Zn$_{2}$SnO$_{4}$ (P$_{4122}$) with 6.25% of the Zn sites occupied by Sb (1.5×10²¹ cm⁻³), ordered neutral dopants, site CN = 4 (O neighbors), undoped-host lattice (r2SCAN), site sym. 2, w/o SOC by HSE06 on r²SCAN geometries (remark: not checked against measurements) => calculated mean energy of the Sb s level in the gap (above the valence band edge) 1.44 eV, calculated bottom of the Sb s level in the gap (above the valence band edge) 1.33 eV, calculated top of the Sb s level in the gap (above the valence band edge) 1.50 eV, filling of the Sb s level in the gap 100 %, share on Sb of the Sb s level in the gap 30 %